Task: estimate the rev-vdW-DF2 result for Ta$_3$AlC$_2$ (No. 194).
Answer: net magnetic moment 0.00 μB per atom

Task: estimate the r²SCAN+rVV10 result for Ti$_3$Sn (No. 63).
Answer: net magnetic moment 0.00 μB per atom

Task: estimate the r²SCAN result for V$_5$GeSi$_2$ (No. 140).
Answer: net magnetic moment 0.00 μB per atom

Q: What does r²SCAN give for MAX-phase Ti$_2$AlN?
A: The net magnetic moment is 0.00 μB per atom.

Q: What does r²SCAN give for BeCN$_2$ (No. 119)?
A: The net magnetic moment is 0.00 μB per atom.

Task: estimate the r²SCAN+rVV10 result for Cu2SiTe3 (Cc).
Answer: net magnetic moment 0.00 μB per atom

Task: estimate the HSE06 result for Zn$_3$Hf$_2$O$_7$ (No. 36).
Answer: net magnetic moment 0.00 μB per atom

Task: estimate the rev-vdW-DF2 result for PrNdSb (I4/mmm) (remark: 4f moments left out).
Answer: net magnetic moment 0.00 μB per atom

Q: What does r²SCAN+rVV10 give for Cd$_2$AsI (No. 33)?
A: The net magnetic moment is 0.00 μB per atom.

Q: What does PBEsol give for Sc5In (Cmcm) (remark: the magnetic order is undecided)?
A: The net magnetic moment is 0.14 μB per atom.

Task: estimate the r²SCAN+rVV10 result for CuSbS$_3$ (No. 9).
Answer: net magnetic moment 0.00 μB per atom

Task: estimate the r²SCAN result for Sr$_2$MgAl$_7$ (No. 115).
Answer: net magnetic moment 0.00 μB per atom

Task: estimate the r²SCAN result for La$_2$CoC (No. 71).
Answer: net magnetic moment 0.00 μB per atom

Q: What does r²SCAN+rVV10 give for indium monotelluride (InTe) (No. 194)?
A: The net magnetic moment is 0.00 μB per atom.

Task: estimate the r²SCAN result for V$_6$NiGe (No. 200).
Answer: net magnetic moment 0.39 μB per atom

Q: What does r²SCAN give for HfPdSi (Pnma)?
A: The net magnetic moment is 0.00 μB per atom.

Task: estimate the r²SCAN result for Y6C2N (C2/m).
Answer: net magnetic moment 0.11 μB per atom

Q: What does r²SCAN give for ZrNbAg (No. 129)?
A: The net magnetic moment is 0.00 μB per atom.

Task: estimate the r²SCAN result for Nb$_3$VS$_6$ (No. 182) (remark: the magnetic order is undecided).
Answer: net magnetic moment 0.00 μB per atom

Q: What does r²SCAN+rVV10 give for YbPSe$_3$ (No. 148)?
A: The net magnetic moment is 0.00 μB per atom.

Task: estimate the r²SCAN result for Sc4Co3Ru (P4/mmm).
Answer: net magnetic moment 0.00 μB per atom

Q: What does HSE06 give for zinc(II) selenide (ZnSe)?
A: The net magnetic moment is 0.00 μB per atom.

Task: estimate the r²SCAN+rVV10 result for Sc$_5$Pd$_4$Si$_6$ (No. 71).
Answer: net magnetic moment 0.00 μB per atom

Q: What does r²SCAN+rVV10 give for PbSnTe$_2$ (No. 166)?
A: The net magnetic moment is 0.00 μB per atom.

Q: What does r²SCAN give for Ag$_2$PSe$_4$ (No. 121)?
A: The net magnetic moment is 0.00 μB per atom.

Task: estimate the r²SCAN result for AgCr$_2$Te$_4$ (No. 227).
Answer: net magnetic moment 0.81 μB per atom

Q: What does r²SCANh give for La3AgO6 (P2/m)?
A: The net magnetic moment is 0.00 μB per atom.

Task: estimate the r²SCAN result for HfMoN (No. 189).
Answer: net magnetic moment 0.00 μB per atom

Task: estimate the r²SCAN+rVV10 result for B3 zinc(II) oxide.
Answer: net magnetic moment 0.00 μB per atom
As measured, ZnO (P63mc) has a saturation moment per atom of 0.0045 μB (298 K, defect-induced magnetism, 480 nm thick film, maximum versus thickness; bulk is diamagnetic, SQUID magnetometry).

Task: estimate the r²SCAN result for BaAu$_3$Ga$_4$ (No. 123).
Answer: net magnetic moment 0.00 μB per atom

Task: estimate the r²SCAN result for Hf$_2$S$_3$ (No. 12).
Answer: net magnetic moment 0.00 μB per atom

Task: estimate the r²SCAN result for Co$_4$Ga$_3$Ge (No. 146).
Answer: net magnetic moment 0.40 μB per atom